Task: estimate the PBE result for PtCu2 (#12).
Answer: near-Fermi-level density of states (DOS, window half-width ≈ 0.2 eV) 0.472 states/eV per atom

Q: What does r²SCAN give for ordered AlP0.5Sb0.5 (#156)?
A: The average volume per atom is 25 Å3/atom.

Task: estimate the PBE result for YScAlN3 (#156).
Answer: calculated largest energy gap near the Fermi level 0.390 eV and calculated gap between the highest occupied and lowest unoccupied levels 0.390 eV

Q: What does PBEsol give for a (010)-oriented Ge2BiSbTe5 surface (#8) (slab thickness = 12.3 Å)?
A: The ionization energy is 4.6 eV.

Task: estimate the r²SCAN result for the (11-20) surface of GaAlN2 (P3m1) (4.8 Å film).
Answer: surface formation energy 2.3 J m⁻²

Q: What does LDA give for an oxygen dopant on a bromine site (OBr) in a sheet of ZrAsBr (sublattice concentration 1/12) (remark: doubtful)?
A: The average bond length at the dopant site (3 nearest neighbors) is 2.085 Å.

Q: What does PET-MAD-S 1.6 (machine-learned potential) give for a neutral C vacancy in Ge3Si2C (Imm2) (30-atom cell, from the pure elements)?
A: The formation energy is 0.0 eV.

Task: estimate the PBE result for a (10-10)-oriented TiMoC2 surface (#166) (slab thickness = 5.3 Å).
Answer: near-Fermi-level density of states (DOS, window half-width ≈ 0.2 eV) 0.543 states/eV per atom